First-principles data

Calculations on MnSe2Zn [P-4m2] with optB86b-vdW (remark: not the ground state; without LO-TO splitting) yield a top zone-centre optical mode of 230 1/cm. With SevenNet-0 (machine-learned potential), we obtain for CSiSn [P-3m1] (+3% uniaxial deformation along [1-100], cell otherwise fixed) (remark: without LO-TO splitting) a top zone-centre optical mode of 1235 1/cm. Calculations on Sc2Sb2S3Te3 [R-3m] with r2SCAN+D3(BJ) (remark: without LO-TO splitting) yield a top zone-centre optical mode of 289 1/cm. With DFT (PBEsol), we obtain for AgIr7 [P4/mmm] (remark: without LO-TO splitting) a top zone-centre optical mode of 207 1/cm. Calculations on Ge7Si [Cm] with GFN1-xTB (tight binding) (remark: without LO-TO splitting) yield a top zone-centre optical mode of 310 1/cm. With DFT (r2SCAN), we obtain for GaMoY [P4/nmm] (remark: without LO-TO splitting) a top zone-centre optical mode of 245 1/cm. Calculations on CuOSc2 [R3m] (under biaxial strain of -3% in the (0001) plane) with hybrid DFT (HSE06) (remark: without LO-TO splitting) yield a top zone-centre optical mode of 391 1/cm. Calculations on F [C2/m] (at 1.5 GPa) with PBEsol+D3(BJ) (remark: without LO-TO splitting) yield a top zone-centre optical mode of 938 1/cm.